Calculated properties

With optB88-vdW//rev-vdW-DF2, we obtain for the elementary step HfI<sub>2</sub>* + H* → HfI* + HI* on Hf/N-terminated HfN(100) (remark: the same calculation in rev-vdW-DF2 missed its lab check; freeing the products takes more than this barrier; a reactant or product has no intact minimum) a transition-state energy relative to the separately adsorbed reactants of 3.07 eV.
Calculations on an O atom (bonded to 3 In and 1 Ga; 3.29 Å from the defect) at an O vacancy (charge +2; the missing O was bonded to 2 In and 1 Ga; nearest metals Ga at 2.1 Å, In at 2.2 Å, In at 2.3 Å, In at 3.2 Å and Zn at 3.3 Å) in amorphous In-Ga-Zn oxide (In:Ga:Zn = 3:1:1) with HSE06 on r2SCAN geometries (remark: such values missed their lab check; a learned potential made the glass; includes a lasting rearrangement of the glass) yield a ¹⁷O C_Q of 2.89 MHz.